DFT results

compound; symmetry; case; functional; result
potassium gold selenide KAuSe; No. 63; gold antisite on the potassium site; r2SCAN+rVV10 with HSE06 band edges; "(0/2-) transition level above the valence band 2.18 eV; (0/2-) transition level below the conduction band 0.56 eV"
MgZnS2; P-4m2; Al on Zn's site; r2SCAN with HSE06 band edges; "(+/0) donor level above the valence band 3.75 eV; (+/0) donor level below the conduction band 0.06 eV"